Calculated properties

Compound	Symmetry	Theory	Result
Na3LiI4	Cmmm	HSE06	computed electronic band gap 4.8 eV
CsAgCoCl$_4$	P2$_1$/m, monoclinic	r2SCAN+U+rVV10	effective hole mass parallel to a 1.6 mₑ; hole effective mass along b 10 mₑ
Ag$_3$CuF$_6$	R$\bar{3}$, rhombohedral	r2SCAN	computed electronic band gap 0.7 eV
ordered Ba$_{0.5}$Ca$_{0.5}$AuGe	P$\bar{3}$m1, trigonal	r2SCAN	product of resistivity and electron mean free path along the least favourable axis 26.3 ×10⁻¹⁶ Ω m²
PdCu$_6$Zn$_2$	Immm, orthorhombic	r2SCAN	enthalpy of formation -0.1 eV/atom
YNbIr$_2$Sb$_2$	Pmn2$_1$, orthorhombic	HSE06	computed electronic band gap 1.2 eV
LaEuPd$_4$Si$_4$	P4/mmm, tetragonal	r2SCAN	total magnetic moment per atom 0.0 μB/atom
Y$_3$Al$_3$Ge$_2$	Cmcm, orthorhombic	r2SCAN	Ge 4p electron count per atom (filled states) 3.1; E$_F$-referenced center of mass of the occupied Ge 4p partial DOS -3.35 eV